First-principles data

Q: What does MACE-MPA-0 (machine-learned potential) give for tantalum-site lead (PbTa) (site 1 of 2) in TiTa2WN4 (P3m1) (1 in every 8 substituted)?
A: The substitutional energy is 5.62 eV.

Task: estimate the r²SCAN+SOC result for CaPb (110) (P4/mmm) (15.1 Å thick layer) (remark: doubtful: it includes the strain energy of another functional's geometry).
Answer: specific surface energy 0.49 J/m2

Task: estimate the PBEsol result for silver-site cadmium (CdAg) in Ta8Ag (I4/mmm) (1 in every 5 substituted).
Answer: substitutional energy 0.12 eV

Q: What does r²SCAN give for MgCd3SeTe3 (11-20) (P3m1) (6.8 Å thick layer)?
A: The specific surface energy is 0.29 J/m2.